Calculated properties

[PBE] VGa3 (Pm-3n), at 15 GPa (remark: not the ground state): density of states within about 0.2 eV of the Fermi level = 0.810 states/eV per atom, spin polarisation near the Fermi level = 61.12 %, largest spin moment on one atom = 0.411 μB
[PW91] Zr4CN3 (R-3m), -1.2% biaxial strain in the (0001) plane: density of states within about 0.2 eV of the Fermi level = 0.282 states/eV per atom
[r²SCAN] half-Heusler NbCoSb, +2.4% biaxial strain in (001), no Poisson relaxation (remark: doubtful: the average over energy may be far from the value at the Fermi level itself, and can even change the other way): density of states within about 0.2 eV of the Fermi level = 1.518 states/eV per atom
[PBEsol] Ru₃Sb₄ (C2/m), uniaxially strained by +0.75% along [010]: density of states within about 0.2 eV of the Fermi level = 0.578 states/eV per atom, energy relative to the unstrained cell = 0.389 meV/atom, uniaxial stress, positive in tension = 0.843 GPa
[PBEsol] TaGe (I-4m2): density of states within about 0.2 eV of the Fermi level = 0.578 states/eV per atom
[SCAN] TaNbC₂ (Pmm2), lattice fixed to that of TaNbN₂: density of states within about 0.2 eV of the Fermi level = 0.668 states/eV per atom, mean Fermi velocity = 4.257 10⁵ m/s
[MS2] AgIn (P4/mmm), (110) biaxial strain, ε = +2%: density of states within about 0.2 eV of the Fermi level = 0.343 states/eV per atom, mean Fermi velocity = 11.95 10⁵ m/s
[PBE] Mn3Ru3In2C2 (P4mm): density of states within about 0.2 eV of the Fermi level = 0.571 states/eV per atom, spin polarisation near the Fermi level = -26.60 %, largest spin moment on one atom = 2.845 μB
[PBEsol] CoAgAl₂ (P4/mmm): density of states within about 0.2 eV of the Fermi level = 0.345 states/eV per atom, mean Fermi velocity = 6.187 10⁵ m/s, spin polarisation near the Fermi level = 3.75 %, largest spin moment on one atom = 0.524 μB
[r2SCAN+rVV10] Ti3WSi4 (Pmmm): density of states within about 0.2 eV of the Fermi level = 0.524 states/eV per atom
[WC] BiSbTe₃ (R3m), at p = 8 GPa: density of states within about 0.2 eV of the Fermi level = 0.470 states/eV per atom
[PBEsol] SrCuSb (P6₃/mmc): density of states within about 0.2 eV of the Fermi level = 0.084 states/eV per atom
[PBEsol] GaB₃As₂Sb₂ (P3m1), uniaxially strained by +1.6% along [0001]: density of states within about 0.2 eV of the Fermi level = 0.060 states/eV per atom, energy relative to the unstrained cell = 3.418 meV/atom, uniaxial stress, positive in tension = 3.781 GPa
[PBEsol] rutile niobium dioxide: density of states within about 0.2 eV of the Fermi level = 0.495 states/eV per atom
[PBEsol] L10 CuNi (P4/mmm), uniaxially strained by +2% along [100] (remark: doubtful): density of states within about 0.2 eV of the Fermi level = 1.176 states/eV per atom
[SCAN] LuVO₃ (Pm-3m): density of states within about 0.2 eV of the Fermi level = 0.579 states/eV per atom